compound; symmetry; method; result; measured
PbCPH6Cl3; No. 6; r²SCAN shifted to the HSE06 gap with spin–orbit coupling; "589 nm refractive index along an indicatrix axis inclined at 43° to a 2.12; refractive index along the b axis at 589 nm 2.20; 589 nm refractive index for polarization 36° off the c-axis 2.22"; -
K2Cu2ZrTe4; C222; r²SCAN+rVV10 shifted to the HSE06 gap; "refractive index at 589 nm for light polarized along a 3.14; refractive index along the b axis at 589 nm 3.03; RI at 589 nm (along c) 3.12"; -
BaCuO2Br; No. 63; r²SCAN shifted to the HSE06 gap; "refractive index at 589 nm for light polarized along a 2.08; refractive index along the b axis at 589 nm 1.75; RI at 589 nm (along c) 2.23"; -
Rb3Ba2NpS6; No. 12; r²SCAN+rVV10 shifted to the HSE06 gap; "589 nm index of refraction with vibration direction nearly normal to (001) 2.22; refractive index along the b axis at 589 nm 2.32; 589 nm refractive index along an indicatrix axis inclined at 4° to a 2.34"; -
Ti3O(PO4)3; No. 11; r²SCAN+U shifted to the HSE06 gap; "refractive index along the b axis at 589 nm 1.89; 589 nm refractive index for polarization 35° off the c-axis 1.89; 589 nm refractive index along an indicatrix axis inclined at 43° to a 1.94"; -
NaLaCoWO6; No. 4; r²SCAN+U shifted to the HSE06 gap; "589 nm index of refraction with vibration direction nearly normal to (001) 2.18; refractive index along the b axis at 589 nm 2.24; 589 nm refractive index along an indicatrix axis inclined at 9° to a 2.24"; -
AuAlAt4; No. 82; r²SCAN+rVV10 shifted to the HSE06 gap; "refractive index perpendicular to the c axis at 589 nm 2.64; RI at 589 nm (along c) 2.62"; -
Cs2CaZn2S4; No. 12; r²SCAN+rVV10 shifted to the HSE06 gap; "RI at 589 nm (along c) 2.14; refractive index along the b axis at 589 nm 2.18; refractive index along a* (λ = 589 nm) 2.20"; -
CsVMoO6; P3; r²SCAN shifted to the HSE06 gap; "refractive index perpendicular to the c axis at 589 nm 2.23; RI at 589 nm (along c) 1.87"; -
InCl2; No. 52; r²SCAN+rVV10 shifted to the HSE06 gap; "refractive index at 589 nm for light polarized along a 2.00; refractive index along the b axis at 589 nm 1.94; RI at 589 nm (along c) 1.95"; InCl2 (phase not stated): refractive index 1.726
CaNpO2Br; P21/m; r²SCAN shifted to the HSE06 gap; "589 nm refractive index along an indicatrix axis inclined at 43° to a 2.09; 589 nm refractive index for polarization 30° off the c-axis 2.18; refractive index along the b axis at 589 nm 2.20"; -
Rb2LaNpS4; No. 10; r²SCAN+rVV10 shifted to the HSE06 gap; "refractive index at 589 nm normal to the ab plane 2.20; refractive index along the b axis at 589 nm 2.54; refractive index at 589 nm for light polarized along a 2.86"; -
TlU2O6; No. 74; r²SCAN+U shifted to the HSE06 gap; "refractive index at 589 nm for light polarized along a 2.08; refractive index along the b axis at 589 nm 2.10; RI at 589 nm (along c) 2.11"; -
TeSO5; No. 2; r²SCAN+rVV10 shifted to the HSE06 gap; "refractive index at 589 nm nearly normal to the ac plane 1.87; 589 nm refractive index along an indicatrix axis inclined at 27° to a 1.90; 589 nm refractive index for polarization 45° off the c-axis 2.00"; -
Li2PbUO6; No. 146; r²SCAN shifted to the HSE06 gap; "refractive index perpendicular to the c axis at 589 nm 2.30; RI at 589 nm (along c) 2.31"; -
Li8P2S; No. 71; r²SCAN shifted to the HSE06 gap; "refractive index at 589 nm for light polarized along a 2.53; refractive index along the b axis at 589 nm 2.61; RI at 589 nm (along c) 2.58"; -